Simulation summary

1. Ba₂Pd₃Sn (space group R3̄m, No. 166): r2SCAN mean interband ε2 from 800 to 2500 nm 27
2. Ag₂MnGeTe₄ (space group I4̄2m, No. 121): r2SCAN+rVV10 mean electron effective mass 0.18 m_e
3. Cs3AcSb2O8 (space group P-3m1): r2SCAN volume 22.2 Å³/atom
4. C₁₂H₁₈ (space group P1̄, No. 2): r2SCAN+rVV10 mean Bader charge (C) -0.03 e, mean Bader charge (H) 0.02 e
5. Ca₂AgGe₃ (space group Fddd, No. 70): r2SCAN volume 22.7 Å³/atom
6. AcAlOsO₆ (space group P312, No. 149): r2SCAN energy above hull 20 meV/atom, cohesive energy 6.08 eV/atom, density 7.47 g/cm³, formation energy with spin-orbit coupling -2.494 eV/atom
7. La₄Rh₃Pt (space group Pmm2, No. 25): r2SCAN elastic constant (C11) 126 GPa, elastic constant (C12) 77.2 GPa, elastic constant (C13) 60.4 GPa, elastic constant (C22) 108 GPa, elastic constant (C23) 75.0 GPa, elastic constant (C33) 96.2 GPa
8. Ca₂Cu₃P₄ (space group Ibam, No. 72): r2SCAN unscreened plasma energy of free electrons 3.34 eV, least unscreened plasma energy over polarisations 3.02 eV, lowest plasmon 16.04 eV, sunlight absorbed by an opaque piece 61 %, daylight through a 10 nm film 36 %, width of hyperbolic range 0.00 eV
9. RbCuCl₄ (space group P2₁/c, No. 14): r2SCAN+rVV10 electron mass (at 2° from the normal to the bc plane) 3.2 m_e, electron mass (along b) 14 m_e, electron mass (at 2° from c) 17 m_e
10. TlSbB₂O₆ (space group Cc, No. 9): HSE06 theoretical least direct gap 4.56 eV, theoretical band gap with spin-orbit coupling 4.56 eV, theoretical least direct gap with spin-orbit coupling 4.56 eV
11. La₄CoCu (space group P2₁/m, No. 11): r2SCAN (remark: metallic, and in good metals electrons carry most of the heat) bulk over shear modulus 2.53, longitudinal sound speed 2.77 km/s, transverse sound speed 1.41 km/s, mean sound speed 1.58 km/s, Debye temperature 154 K, minimum lattice thermal conductivity 0.33 W/(m K)
12. YbPdBi (space group F-43m): r2SCAN+rVV10 sizes of spin moments (with spin-orbit coupling, Yb) 0.26 μB